Simulation summary

| Formula | Space group | Case | Theory | Remark | Calculated energy band gap [eV] | experiment |
|---|---|---|---|---|---|---|
| intermetallic Ca2RuGa3(10-10) slab | P6_3/mmc, No. 194 | 14.2 Å film | HSE06 hybrid DFT | - | 0.00 | - |
| niobium ditelluride | P6_3/mmc, No. 194 | 2D form, 2 layers | HISS | - | 0.00 | bulk NbTe2 (C2/m): band gap = 0 eV (a metal, no gap) |
| iron germanide (Fe3Ge) | Pm-3m, No. 221 | (311)-oriented surface, 4.3 Å film | r2SCAN meta-GGA | - | 0.00 | - |
| copper niobium oxide (CuNbO3) | P-1, No. 2 | (010)-oriented surface, 18.0 Å film | HISS | - | 2.71 | bulk CuNbO3 (monoclinic, C2/m): band gap = 2.0 eV |
| intermetallic CaMgIn(10-10) slab | P-62m, No. 189 | 13.8 Å film | HSE06 hybrid DFT | - | 0.00 | - |
| CaB4 | Pnma | - | WC | - | 0.00 | - |
| intermetallic Mg3Ir2PtIn3(10-10) slab | P-62m, No. 189 | 13.2 Å film | DFT (PBEsol) | - | 0.00 | - |
| LaCu2 | - | (110) film, about 13 Å thick | HSE06 hybrid DFT | - | 0.00 | - |
| WCu4Al3 | P4/mmm | (110) surface, 3.9 Å film | HSEsol | - | 0.00 | - |
| InSnSb | F-43m | - | rMS-RPBEl | - | 0.00 | - |
| intermetallic RhAl3 | P6_3/mmc, No. 194 | - | MS0 | - | 0.00 | - |
| FeCu8 | I4/mmm | (100) surface, 7.6 Å film | HSE06 hybrid DFT | not the ground state | 0.00 | - |